Simulation summary

Crystal & Symmetry & System & Method & Remark & Result \\
\hline
AlMe3 adsorbed on bare tetragonal SrTiO3(001), TiO2-ended & - & coverage 0.83 per nm², intact & RPBE-D3//r2SCAN+rVV10 & not checked against measurements; the real surface's reconstruction is left out; at best metastable, as a reacted form is lower in r2SCAN+rVV10 & ΔE_ads relative to ½ Al2(CH3)6(g) -1.64 eV \\
HfZrO4 & Pc & Zn migration by the interstitial mechanism, an ordered alloy, path: the lowest for long-range travel along one line, charge 0 & HSE06 & a rival form or path lies close; not checked against measurements & lowest eigenvalue of the saddle-point elastic dipole tensor relative to the orientation-averaged ground state (positive for lattice expansion) 0.0 eV; intermediate principal component of the activation elastic dipole, saddle point minus orientation-averaged ground state (positive if it expands the crystal) 3.8 eV; largest principal value of the saddle-point elastic dipole tensor relative to the orientationally averaged ground-state dipole tensor (positive for lattice expansion) 12.9 eV \\